Calculated properties

wurtzite Al0.67Sc0.33N with Ca on 12.5% of the cation sites and compensating vacancies on 4.17% of the N sites, stress-free, one quasi-random Al26Sc16Ca6N46 cell by r2SCAN+rVV10 (remark: this method missed its lab check; linear only in small strains) => electromechanical coupling kt² 30.8 %